Calculated properties

- C24H20N2O10 (space group P1): r2SCAN+rVV10 electron effective mass at 2° from the a axis 1.6 m_0
- Cs3Tl(SeO3)2 (space group P-3m1): r²SCAN electron effective mass in the ab plane 0.67 m_0, electron effective mass along c 0.88 m_0
- Ba4PuN5 (space group I4, #79): r²SCAN electron effective mass along c 5.3 m_0
- monoclinic Cd$_2$SbP$_2$I (space group C2/c, monoclinic): r2SCAN+rVV10 electron effective mass at 17° from [10$\bar{1}$] 1.0 m_0, conduction-band effective mass normal to that direction 0.29 m_0
- barium platinate (BaPtO3) (space group C2/m, no. 12): r²SCAN electron mass 14° off the ab-plane normal 0.54 m_0, electron effective mass at 14° from the a axis 4.5 m_0, m$_e$*[010] 5.4 m_0
- RbCoBr2F (space group P21/m): r2SCAN+U+rVV10 m$_e$*[010] 7.8 m_0
- monoclinic KNaAuBi (space group P2$_1$/m, monoclinic): r2SCAN+rVV10 m$_e$*[010] 0.12 m_0, m$_e$* (18° from [001]) 0.72 m_0, effective electron mass at 18° to the a* axis 1.0 m_0
- triclinic CaCuW$_2$O$_8$ (space group P$\bar{1}$, triclinic): r²SCAN conduction-band effective mass at 9° to the b direction 2.9 m_0, effective electron mass at 17° to the a* axis 9.8 m_0, electron mass 10° off the ab-plane normal 37 m_0
- orthorhombic RbMoO$_2$(AsO$_4$) (space group Fddd, orthorhombic): r²SCAN electron mass parallel to the a-axis 0.99 m_0, electron effective mass along c 2.0 m_0, m$_e$*[010] 2.7 m_0
- monoclinic C$_{11}$H$_{14}$N$_2$O (space group C2/c, monoclinic): r2SCAN+rVV10 m$_e$* (2° from [001]) 1.7 m_0, m$_e$*[010] 4.1 m_0, effective electron mass at 2° to the a* axis 10 m_0
- tetragonal Cm$_2$ReO$_5$ (space group I4/m, tetragonal): r²SCAN electron effective mass in the ab plane 2.0 m_0, electron effective mass along c 3.1 m_0
- triclinic CaCr$_2$(P$_2$O$_7$)$_2$ (space group P1, triclinic): r2SCAN+U electron mass parallel to the a-axis 1.0 m_0
- monoclinic Na$_2$MgHfS$_4$ (space group P2/m, monoclinic): r²SCAN m$_e$*[010] 0.26 m_0, [101]-direction electron mass 0.94 m_0, electron effective mass at 4° from [10$\bar{1}$] 20 m_0
- rhombohedral K$_7$PbBi$_2$B$_{15}$O$_{30}$ (space group R32, rhombohedral): r²SCAN electron effective mass in the ab plane 2.9 m_0, electron effective mass along c 3.9 m_0
- NaSc(HPO4)2 (space group No. 9): r²SCAN effective electron mass at 15° to the a* axis 23 m_0, m$_e$*[010] 32 m_0
- orthorhombic BH$_3$Se (space group Pmc2$_1$, orthorhombic): r2SCAN+rVV10 electron mass parallel to the a-axis 0.26 m_0, electron effective mass along c 0.78 m_0, m$_e$*[010] 1.1 m_0